| Compound | Case | Theory | Remark | Lowest-formation-energy charge state with the Fermi level at the valence band edge of amorphous InGa$_3$Zn$_2$O$_8$ [e] | q at E$_F$ = E$_{CBM}$ of amorphous InGa$_3$Zn$_2$O$_8$ [e] |
|---|---|---|---|---|---|
| O_i near the a-Al$_2$O$_3$/a-InGa$_3$Zn$_2$O$_8$ interface | within amorphous InGa$_3$Zn$_2$O$_8$, 6.9 Å off interface 2, attached to 2 O in charge state q = +2, to 1 Ga and 2 In in charge state q = -2 | DFT-r2SCAN | one site in one model; shallow levels aren't counted; includes a wider rearrangement of the stack; the defect moves or rebonds away from this site; its depth differs with its charge | 2 | -2 |